- K2BeSnSe4 (I-42m): PBEsol bulk modulus B 26 GPa
- Cu$_4$MgSc (F-43m, No. 216): r2SCAN mean E$_{vac}$ for a set of vacancies 1.38 eV
- V$_{16}$NbTaN$_{18}$ (P-6m2, No. 187): PBEsol shear modulus μ 266 GPa, E 640 GPa
- CuSb (P-3m1, No. 164), ISPIN = 1: r2SCAN crystal density 6.99 g/cm^3, atomization energy per atom 2.98 eV/atom, total DOS at the Fermi energy 0.464 per eV per atom
- ScPb2 (P6222): HSE06 calculated bandgap 0.00 eV
- AgLiF$_4$ (Cmc2$_1$, No. 36): r2SCAN+rVV10 calculated bandgap 1.92 eV
- AlGaTi$_2$ (Fm-3m, No. 225): r2SCAN mean atomic volume 15.8 Å3/atom
- Sn2W8Se13S16 (P-1), neutral W vacancy, W-rich: r2SCAN+rVV10 formation enthalpy 6.66 eV
- Ca2Ag3SbO6 (C2/m): HSE06 mean atomic volume 15.6 Å3/atom
- Ti$_4$Mg$_3$GeO$_{12}$ (R-3, No. 148): r2SCAN+rVV10 E$_{ST}$ (hole) 0.33 eV, separation between the STH level and the top of the valence band 1.06 eV
- K2SnO3 (Pnma): r2SCAN crystal density 3.88 g/cm^3, decomposition energy (negative if stable) -22 meV/atom, atomization energy per atom 4.03 eV/atom [observed: density 3.83 g/cm³ (X-ray density, X-ray diffraction)]
- Ti$_2$Pr$_2$O$_7$ (Fd-3m, No. 227): HSE06 crystal density 5.87 g/cm^3, decomposition energy (negative if stable) 55 meV/atom
- Ta$_2$InBa$_4$TlO$_{12}$ (R-3, No. 148), (10-14) surface: r2SCAN surface energy 1.13 J m⁻²
- BiLu$_4$Sb$_3$ (Pm-3m, No. 221): r2SCAN shear modulus μ 43 GPa, E 107 GPa
- NaCsSiAs$_2$ (Cmme, No. 67): r2SCAN+rVV10 mean atomic volume 29.2 Å3/atom
- Al$_2$BeCuHf$_2$ (C2/m, No. 12): r2SCAN, from the Fermi surface directionally averaged Drude plasma energy 4.21 eV
- Ga$_{31}$AuAs$_8$P$_{24}$ (R3m, No. 160), (12-32) surface: r2SCAN surface energy 1.08 J m⁻²
- Tc$_8$Ti$_{10}$BaGe$_2$ (P4/mmm, No. 123): r2SCAN bulk modulus B 108 GPa
- Li6O(AsO4)Cl (F-43m), (111) surface: r2SCAN (remark: may be polar) surface energy 0.83 J m⁻²
- CuPt$_4$ (I4/m, No. 87): r2SCAN E$_{form}$ -0.09 eV/atom
- V$_3$CdMg$_4$F$_{16}$ (Imm2, No. 44): r2SCAN+U (remark: the magnetic order is undecided) largest atomic magnetic moment 2.28 Bohr magnetons, μ_0M_s 0.12 T, ferromagnetic stabilization energy relative to the lowest competing magnetic order -1 meV per magnetic atom
- sulvanite-type VCu$_3$Te$_4$ (P-43m, No. 215): DD-r2SCANH with spin-orbit coupling calculated bandgap 1.12 eV
- In$_{17}$AuSb$_6$S$_{36}$ (Pm, No. 6): HSEsol magnetic moment 0.00 μB/atom
- WEr$_3$N$_3$ (P4/nmm, No. 129): r2SCAN E$_{form}$ -1.71 eV/atom
- Ag2Ta4O11 (R-3c): HSE06 E$_{form}$ -2.46 eV/atom
- CdSr$_3$O$_4$ (I-43m, No. 217): r2SCAN crystal density 5.68 g/cm^3, decomposition energy (negative if stable) 22 meV/atom, atomization energy per atom 4.75 eV/atom
- Al$_4$SrO$_7$ (C2/c, No. 15), (31-1) surface: r2SCAN surface energy 1.34 J m⁻²
- Ga$_6$Au$_2$Ni (P-3m1, No. 164), (0001) surface, slab: large: r2SCAN adsorption energy of COOH calculated with the r²SCAN functional -0.51 eV, adsorption energy of HCOO calculated with the r²SCAN functional -1.59 eV, E$_{ads}$(COOH) − E$_{ads}$(HCOO) (r2SCAN) 1.080 eV
- SnGe$_7$Si$_2$ (P2$_1$, No. 4): the study of doping limits (r2SCAN, against HSE06's band edges) p-type doping limit above the VBM -1.56 eV, n-type doping limit below the conduction band minimum -0.67 eV
- Al$_2$CaS$_4$ (Fddd, No. 70): r2SCAN+U, at the ground state's structure estimated energy separation from the Ce³⁺ 5d state to the conduction band minimum 1.48 eV
- AlMgLa$_3$S$_7$ (P6$_3$, No. 173): r2SCAN+rVV10 bulk modulus B 64 GPa
- Zr$_9$Sc$_{12}$NaS$_{24}$ (P-62m, No. 189): r2SCAN+rVV10 E$_{form}$ -1.98 eV/atom